[TASK on r²SCAN geometries] As-doped Si3Ge (P-4m2, 6.25% of Ge sites substituted, 7.5×10²⁰ cm⁻³), ordered alloy supercell, periodic charge-neutral doping, pristine r2SCAN lattice constants, SOC not included (remark: not checked against measurements): dopant scattering potential for electrons (rms matrix element times cell volume, between states 0.57 Å⁻¹ apart and 0.21 eV from the band edge) = 30 eV Å³
[ωB97M(2)//PBE0-D3(BJ)] gas-phase reaction LaCp2(vinyl) → LaCp2 + vinyl (remark: not checked against measurements): bond dissociation enthalpy at 298 K = 330.8 kJ/mol
[scalar-relativistic r²SCAN] an isolated pair of neutral F and Cl atoms, lowest electronic state found, spin-unrestricted: expectation value of S² (0.35 Å apart) = 2.00, expectation value of S² (0.4 Å apart) = 0.35, expectation value of S² (0.45 Å apart) = 0.23, expectation value of S² (0.5 Å apart) = 0.00, expectation value of S² (0.6 Å apart) = 0.00, expectation value of S² (0.7 Å apart) = 0.00
[transition-state theory on rev-vdW-DF2//r²SCAN+rVV10] InGaZnO4 (amorphous, bare surface), reaction H2 → H* + H* (dissociative adsorption), simulation cell of area 1.16 nm² (remark: r2SCAN+rVV10 missed its lab check on barriers; one patch of a glass that a learned potential made): log10 of the rate of crossing the barrier in s⁻¹ (from the gas at 1 Torr, per free site, 100 °C) = 2.7, log10 of the rate of crossing the barrier in s⁻¹ (from the gas at 1 Torr, per free site, 200 °C) = 2.9, log10 of the rate of crossing the barrier in s⁻¹ (from the gas at 1 Torr, per free site, 300 °C) = 3.0, log10 of the rate of crossing the barrier in s⁻¹ (from the gas at 1 Torr, per free site, 400 °C) = 3.1
[RPBE//rev-vdW-DF2] HI* + Cl* → HCl* + I* over Ru(0001) at an Cl precoverage of 7.9 per nm², A = 1.02 nm² (remark: an adsorbed state may be short-lived; the barrier may be too high, as the path starts above the reactants' lowest state): activation barrier from the separately adsorbed reactants = 1.73 eV
[r²SCAN+rVV10//rev-vdW-DF2] Al(CH3)Cl2_ads → Al(CH3)Cl_ads + Cl_ads on aluminum-terminated Al3Ta(110) (remark: this method puts whole depositions too far uphill): reaction energy (each species adsorbed separately) = 0.54 eV
[rev-vdW-DF2 with HSE06 band edges] cadmoselite (CdSe), point defect C_Se, chemical potentials referenced to the elemental phases (remark: not checked against measurements): formation energy with Fermi level in mid gap = 5.90 eV, most stable charge with Fermi level in mid gap = -1 e
[HSE06 on r²SCAN geometries] In2O3 in the amorphous phase, O atom (bonded to 4 In; 3.02 Å from the defect) at an O vacancy holding one H (charge +1; as H on metal; the missing O was bonded to 3 In; nearest metals In at 2.1 Å, In at 2.3 Å, In at 3.1 Å, In at 3.7 Å and In at 3.9 Å) (remark: such values missed their lab check; a learned potential made the glass; includes a lasting rearrangement of the glass): quadrupole coupling C_Q of ¹⁷O = 1.92 MHz
[ωB97X-D3(BJ)] gaseous AlH(OH)⁻, singlet, anion of: hydrido(hydroxo)aluminium: harmonic wavenumber (mode 1 of 6 in ascending order) = 504 cm-1, harmonic wavenumber (mode 2 of 6 in ascending order) = 569 cm-1, harmonic wavenumber (mode 3 of 6 in ascending order) = 649 cm-1, harmonic wavenumber (mode 4 of 6 in ascending order) = 798 cm-1, harmonic wavenumber (mode 5 of 6 in ascending order) = 1307 cm-1, harmonic wavenumber (mode 6 of 6 in ascending order) = 3907 cm-1
[r²SCAN+rVV10] bare Mo(110), reaction C2H3O* + H2O → C2H4O + OH* at a full inhibitor layer of acetic acid (bound by AcOH → C2H3O* + O* + ½ H2; 3.9 per nm²), 1.54 nm² cell: lower bound on the transition state's imaginary frequency = 1173 cm-1, zero-point correction to the transition-state energy (relative to the separated reactants) = 0.02 eV
[binary-encounter-Bethe (BEB) theory on Hartree-Fock orbitals with an ωB97M-V threshold] gaseous ZnI, name: zinc monoiodide (remark: not checked against measurements): peak total electron-impact ionization cross section = 8.64 Å², electron energy at the peak of the ionization cross section = 54 eV
[r2SCAN meta-GGA] N-doped Si (Fd-3m, 9.2×10²⁰ cm⁻³, 1.85 at.% substitutional N), ordered neutral dopants, r2SCAN lattice parameters of the pristine host, site symmetry 3m, spin-orbit coupling neglected (remark: not checked against measurements; another form is close in energy, and other methods may prefer it): calculated mean energy of the minority-spin impurity band in the gap (above the valence band edge) = 0.73 eV, calculated bottom of the minority-spin impurity band in the gap (above the valence band edge) = 0.11 eV, calculated top of the minority-spin impurity band in the gap (above the valence band edge) = 1.02 eV, filling of the minority-spin impurity band in the gap = 2 %, share on N of the minority-spin impurity band in the gap = 14 %, share on N's neighbors of the minority-spin impurity band in the gap = 36 %